Calculations on neutral interstitial C in zirconium titanium molybdenum carbide (Zr2TiMoC4) (space group R3m) (32 atoms per supercell) with BEEF-vdW yield an electronic DOS in a window of about ±0.4 eV centered on the Fermi energy of 0.268 states/eV per atom.